Computed values

Within r²SCAN+rVV10, C16H20CoMo6N6O22 in P-1 is found to have a nearest neighbours (Mo–O) of 1.70 Å and a nearest neighbours (Co–O) of 1.99 Å.